an O vacancy near the interface of Hf0.5Zr0.5O2/SiO2 on Si(001), 2.1 Å into the amorphous SiO2 from interface 2, the first interface of SiO2 with Hf0.5Zr0.5O2, at a site bonded to 2 Si, Fermi level at the VBM of Si, against O2 molecules | HISS (remark: one site in one model; not checked against measurements) | formation energy, charge state 0 5.53 eV
a-In–Ga–Zn–O with cation ratio In:Ga:Zn = 2:1:3, In atom (bonded to 6 O; to 5 O without the defect; 3.48 Å from the defect) at interstitial H (charge -1; as H on metal; nearest metals Zn at 1.7 Å, Zn at 1.7 Å, Zn at 2.6 Å, Zn at 2.7 Å and Zn at 3.0 Å) | HSE06 on r²SCAN geometries (remark: such values missed their lab check, which had only other elements; a learned potential made the glass; usually not the lowest form at this charge; includes a lasting rearrangement of the glass; the sign means little, as η is near 1) | QCC C_Q for In-115 181 MHz
monoclinic Ga2O3, Al-vacancy pair (AlGa–VO), mean bond lengths 1.91 Å to the 3 Ga neighbours of the O site and 2.00 Å to the 6 O neighbours of the Ga site, net magnetization 1 μB at charge +1 and 0 μB at charge 0, metastable configuration of charge 0 | DD-r²SCAN (remark: one charge is never the lowest (negative U); the pair isn't bound at some charges; one vibration describes it poorly; the host also self-traps holes; such values missed their lab check) | emission FWHM at 0 K for hole capture in charge state 0 0.53 eV
the reaction Ir(MeCp)(chd)* → Ir(cyclo[CH2CHCHCHCHCH])(MeCp)* + H* on Ir(211) precovered with 1.6 (MeCp) per nm², 1.82 nm² cell, chd: 1,3-cyclohexadiene | RPBE//rev-vdW-DF2 | transition-state energy referenced to the vapour-phase reactant 2.27 eV
α-cristobalite SiO2(101) with 4.9 single silanols per nm², loss peak (mostly the O-H stretch of hydrogen-bonded OH bonded to Si; the 2nd highest in wavenumber of 3 such) in the infrared difference spectrum (after less before, reacting groups only, field normal to the surface, 20 cm-1 line width) of the step Si-O-H* + HfCl4 → Si-O-HfCl3* + HCl (earlier: SiCl4 binds at O-H and loses Cl as HCl, then H2O replaces the grafted group's Cl with OH, releasing HCl (three times)), 1.6 nm² cell | r²SCAN+rVV10 (remark: not checked against measurements; the product may have lower forms) | I_IR lost per cell (one line of equal height) 83 km/mol
amorphous Al2O3 on bixbyite In2O3(001), O atom (bonded to 1 H at 0.98 Å and 2 Al at 1.84 to 1.90 Å; bonded to the added H; 1.7 Å into the amorphous Al2O3 from the interface) at W on In's site with added H (charge +3; spin moment 1 μB; at the interface) in a stack | PBEsol ΔSCF on HSE06 geometries (remark: atoms' shifts narrowly missed their lab check; one small model of the interface; includes a wider rearrangement of the stack) | initial-state term of ΔE_B(O 1s) relative to the same atom in the defect-free model 2.34 eV | final-state component of the O 1s CLS vs. the same atom in the defect-free cell 0.39 eV
m-O2Zr, Se substitutional on O (SeO), charge +1, spin 1/2, on the O site with 3 Zr at a mean 2.09 Å, about C1 symmetry, nucleus: O with 3 Zr at 2.09 to 2.18 Å, 3.04 Å from the atom with the most spin | HSE06 (remark: this charge is never the stable one) | principal component of A(¹⁷O) with the smallest absolute value -3.07 MHz | ¹⁷O A-tensor eigenvalue of intermediate magnitude -3.11 MHz | ¹⁷O A-tensor eigenvalue of largest magnitude -14.8 MHz | core spin-polarisation contribution to A_iso(¹⁷O) 3.04 MHz
a-In–Ga–Zn–O with cation ratio In:Ga:Zn = 1:2:1, O atom (bonded to 2 In, 1 Ga and 1 Zn; 3.27 Å from the defect) at interstitial H (charge -1; as H on metal; nearest metals Zn at 1.7 Å, Ga at 1.9 Å, Zn at 2.4 Å, Ga at 2.5 Å and In at 3.4 Å) | LAK on r²SCAN geometries (remark: such values missed their lab check; a learned potential made the glass; usually not the lowest form at this charge; the sign means little, as η is near 1) | C_Q(¹⁷O) -2.93 MHz
P_Si–H near the SiO2-on-Si(001) interface, model 3, at a depth of 3.4 Å in the Si from interface 1 | HSE06 (remark: one site in one model) | net spin moment of the cell at charge 0 0.00 Bohr magnetons
SnS-structured monolayer PbSe, polar initial guess, then relaxed | LDA (remark: not checked against measurements; it has no polar well) | E_VBM − E_vac (top side) -4.526 eV | conduction-band minimum (CBM) measured from the upper-surface vacuum level -3.469 eV
dissociation of adsorbed AlH2(N(CH3)3) into adsorbed AlH2 and adsorbed N(CH3)3 on Al-terminated Ni2Al3(10-11) | rev-vdW-DF2 (remark: this method puts whole depositions too far uphill) | reaction energy at infinite separation of the adsorbed species -0.08 eV
ordinary Si-Si bond with 2 additional fluorine atoms close to the interface between SiO2 and Si0.5Ge0.5(001) coherently strained to Si, depth in Si0.5Ge0.5 = 1.6 Å, relative to interface 1 | HISS (remark: one site in one model; its depth differs with its charge; not checked against measurements) | passivation reaction energy E_r (products minus reactants) using F2 molecules as the reference, with the Fermi level halfway between the Si0.5Ge0.5 band edges -8.23 eV | passivation reaction energy (negative if exothermic) from 2 HF, releasing H2 (Fermi level at mid-gap of Si0.5Ge0.5) -2.15 eV
clean (10-10)-oriented AlN surface, surface Al atom (bonded to 3 N, and to N of the adsorbate; 0.1 Å above the adsorbate-free surface's top heavy atom; one of 3 alike) beside reacted Hf(NEtMe)4 (split into C9H24HfN3 (on Al and N) and C3H8N (on Al)), coverage 0.59 × 10¹⁴ cm⁻² | r²SCAN ΔSCF on r²SCAN+rVV10 geometries (remark: its lab check passed, but had no case like this; other products may be lower) | Al 2p3/2 BE shift from the substrate signal 0.43 eV | ΔBE_initial(Al 2p3/2) vs. substrate peak 0.39 eV | final-state contribution to the Al 2p3/2 core-level shift relative to the substrate peak 0.04 eV
wurtzite OZn, Li-Li pair (Li_Zn–Li_i), charge 0, Cs symmetry, local vibrational mode: the 6th highest of 8, in a phonon gap | r2SCAN (remark: its lab check passed, but had no case like this; the structure may be metastable in r2SCAN) | vibrational frequency in the harmonic approximation 346 cm⁻¹ | harmonic frequency with both of the defect's Li atoms as ⁶Li instead of ⁷Li 349 cm⁻¹ | harmonic vibrational frequency with ¹⁸O substituted for ¹⁶O at an O site 1.82 Å from the defect Li atom 340 cm⁻¹
reaction Si2Cl6* → 2 SiCl3* on Ni/Si-terminated NiSi(111) precovered with 1.9 acac per nm², 1.54 nm² cell, acac: acetylacetonate | harmonic transition-state theory on r²SCAN+rVV10//rev-vdW-DF2 (remark: the same calculation in rev-vdW-DF2 missed its lab check on clean surfaces' barriers; DFT didn't follow the whole path; may be too fast, as any rise to the separated fragments isn't counted; further bonds break past the saddle) | 200 °C forward rate constant, log10(k/s⁻¹) -1.9 | 300 °C forward rate constant, log10(k/s⁻¹) 0.5 | 400 °C forward rate constant, log10(k/s⁻¹) 2.2 | decadic logarithm of the reactive sticking coefficient at 300 °C in the absence of blocking by the layer -11.0
tungsten at the coincidence-lattice interface of copper (111) with the titanium-terminated (111) face of TiN, 0.66 nm² of interface per solute atom, surface cell ratio 4:3, relative rotation 30°, residual TiN strain -2.4% / -2.4% | r2SCAN (remark: this method missed its lab check; an idealized interface, with no sites tried inside the TiN; the conductor would break within itself first) | Rice-Wang embrittlement energy per solute atom, signed negative for embrittlers and positive for cohesion enhancers, solute ending up on the Cu fracture surface 0.98 eV | ΔW_sep (solute on the Cu fracture surface) 0.24 J/m2
hydroxylated α-Al2O3(0001) (15.3 bridging OH/nm²), band of the O-H stretch of hydrogen-bonded OH bonded to two Al (the higher in wavenumber of 2 such; one mode per cell) at the reacting site before the step O-SiMe3* + AlMe3 → O-AlMe2* + SiMe4 (earlier: SiMe3(NMe2) binds at O-H and loses NMe2 as HNMe2), 1.4 nm² per periodic cell | rev-vdW-DF2 (remark: not checked against measurements) | integrated IR absorption intensity per cell, polarised along the surface normal 140 km/mol
aqueous [Ca(NO3)(OH)(H2O)5], distorted pentagonal bipyramidal, singlet, ligand bound by 1 O; ligand, in any protonation state: nitrate | B3LYP-D4/C-PCM with no outer waters | maximum harmonic frequency ω_max 3853 cm⁻¹
a-In–Ga–Zn–O with cation ratio In:Ga:Zn = 2:1:2, 12 O atoms (those within 4 Å of the defect) at an O vacancy (charge +2; the missing O was bonded to 3 In; nearest metals In at 2.3 Å, In at 2.4 Å, In at 2.5 Å, Zn at 3.2 Å and In at 3.4 Å) | r2SCAN (remark: not checked against measurements; a learned potential made the glass; includes a lasting rearrangement of the glass; without the cell's charged background, about 0.2 eV higher per unit of positive charge) | average initial-state O 1s BE shift vs. the same atoms in the defect-free cell 0.35 eV
Si(001)/SiO2/Al2O3 stack, O atom (bonded to 2 Si at 1.62 to 1.68 Å with an angle of 132°; 3.5 Å from the defect's centre; 0.8 Å into the amorphous SiO2 from the Si/SiO2 interface at the channel's upper face) at a Si dangling bond (backed by three Si) (charge -1; 0.2 Å into the Si from the Si/SiO2 interface at the channel's upper face) in a stack | PBEsol ΔSCF on HSE06 geometries (remark: atoms' shifts narrowly missed their lab check; one small model of the interface) | O 1s XPS chemical shift from the mean line inside the amorphous SiO2 on the top face of the channel in the defect-free stack -1.53 eV | initial-state ΔE_B of O 1s relative to the mean line in amorphous SiO2 on the channel's upper surface without the defect -0.66 eV | final-state ΔE_B of O 1s relative to the mean line in amorphous SiO2 on the channel's upper surface without the defect -0.87 eV
bare β-Si3N4(0001), Si atom (bonded to 4 F, and to N of the surface) of intact adsorbed SiF4, coverage 0.67 per nm² | PBEsol ΔSCF on r²SCAN+rVV10 geometries (remark: its lab check passed, but had no case like this; the surface is metastable, as it has a lower form; partly dissociated, with a bond stretched by over 18%; at best metastable, as a reacted form is lower) | binding energy E_b of the silicon 2p3/2 level with respect to the vacuum level of the surface without adsorbates (calibrated to one measured line) 110.48 eV | Si 2p3/2 BE shift from the substrate signal 3.75 eV
Mo (space group Im-3m, No. 229), randomly distributed substitutional Ag on Mo sites, N_defects/N_sites = 12.0/100 | r²SCAN on PBEsol geometries | DOS at E_F 0.61 states/(eV atom)
the transition state of the gas-phase ligand exchange Mo(N(CH3)2)4 + AlH3 → MoH(N(CH3)2)3 + AlH2(N(CH3)2), singlet path, step 2 of 2 | ωB97X-D3(BJ) | absolute value of the imaginary frequency 71 cm⁻¹ | additional inter-reactant Mo–Al bond distance 2.77 Å | order of the additional molybdenum-aluminum bond between the two reacting species from Mayer analysis 0.35 | q_Hirshfeld (first reactant fragment) 0.20 e
Al7BN8 (space group Cm), interstitial Li, an ordered alloy | r²SCAN with HSE06 band edges (remark: a lower state may be missing; the carriers may be the host's own; the host's gap may be too narrow) | (0/1+) donor level above the valence band 3.88 eV | donor ionization energy (0/1+) 1.21 eV